{"formula": "Sn2SiGeO8", "sg": "Pmmm", "xc": "r²SCAN", "ω_max(Γ) of the simulation cell [cm^-1]": 895.9}